Calculated properties

We ran r²SCAN on NbNi2B2 (space group C2/m) and found that its shear modulus is 127 GPa and its Young's modulus is 323 GPa.
We ran r2SCAN+rVV10 on Bi2In2Se5 (space group R3m) and found that its shear modulus is 17 GPa and its Young's modulus is 44 GPa.
When ordered Tl3Te1.5S0.5 (space group C2/m) is calculated with r2SCAN+rVV10, the shear modulus is 8 GPa and the Young's modulus is 21 GPa.
When In3AsS3 (space group Cm) is calculated with r2SCAN+rVV10, the shear modulus is 15 GPa and the Young's modulus is 39 GPa.
We ran r²SCAN on Hf2ZrZnN (space group Cmcm) and found that its shear modulus is 98 GPa and its Young's modulus is 243 GPa.
When YVO3 (space group Pnma) is calculated with r2SCAN+U, the shear modulus is 94 GPa and the Young's modulus is 243 GPa.
When Zr3InC4 (space group Pm-3m) is calculated with r²SCAN, the shear modulus is 133 GPa and the Young's modulus is 328 GPa.
We ran r²SCAN on NiCrTe4 (space group C2/m) and found that its shear modulus is 10 GPa and its Young's modulus is 27 GPa.